Calculated properties

Crystal	Symmetry	Case	Method	Quadrupole coupling constant C_Q(²⁷Al) [MHz]	Voronoi atomic spin population ρ [electrons]
alpha-Al2O3	R-3c, #167	Zr_Al, charge -1, spin 1, about C3 symmetry, nucleus: Al with 6 O at 1.82 to 2.01 Å, 3.45 Å from the atom with the most spin, mean of 3 alike	r²SCAN on HSE06 geometries	-7.81	0.004